compound  space group  theory  result
SnMoF6 (tin molybdenum fluoride)  #12  r²SCAN+U  electron effective mass along the b axis 5.5 m0
BaAl2Si2O8  P-3m1  r²SCAN  me* in the ab plane 0.59 m0; electron effective mass along the c axis 0.57 m0
SrNdCuS3  Pnma  r²SCAN  electron effective mass along the b axis 0.37 m0; electron mass parallel to the a-axis 1.0 m0; electron effective mass along the c axis 1.1 m0
EuBi2O4Cl  #123  r²SCAN  me* in the ab plane 17 m0; electron effective mass along the c axis 47 m0
C13H18BrClO3  P21  r²SCAN+rVV10  effective electron mass at 4° to the [101] direction 10 m0; electron effective mass along the b axis 31 m0
K2Cr2PuS6 (potassium chromium plutonium sulfide)  #12  r²SCAN  electron mass parallel to the a-axis 1.6 m0; electron effective mass along the b axis 6.7 m0; conduction-band effective mass normal to the (001) plane 46 m0
Sr2CrSnO6 (strontium chromium tin oxide)  #123  r²SCAN+U  me* in the ab plane 15 m0
CdInPS  #160  r²SCAN+rVV10  me* in the ab plane 0.12 m0; electron effective mass along the c axis 0.12 m0
KIBr4  #140  r²SCAN+rVV10  me* in the ab plane 0.95 m0; electron effective mass along the c axis 0.33 m0
MgCoO3 (magnesium cobalt oxide)  #2  r²SCAN+U  effective electron mass at 15° to the a direction 3.8 m0; effective electron mass at 17° to the [110] direction 17 m0; electron effective mass at 9° from the normal to the ab plane 20 m0
C16H14CoN4O2S2  #2  r²SCAN+rVV10  effective electron mass at 12° to the [1−11] direction 7.0 m0; effective electron mass at 34° to the [10−1] direction 23 m0; effective electron mass at 16° to the [111] direction 48 m0
LiAgAl2Te4  I-4  r²SCAN+rVV10  me* in the ab plane 0.24 m0; electron effective mass along the c axis 0.64 m0